With GGA-PBEsol, we obtain for randomly distributed substitutional Br on W sites in tungsten in Im$\bar{3}$m (defect-to-lattice-site ratio 3.0:100) a typical distance from Br to the nearest Br of 5.28 Å, a typical distance from Br to the nearest W of 2.66 Å and a typical distance from W to the nearest W of 2.70 Å.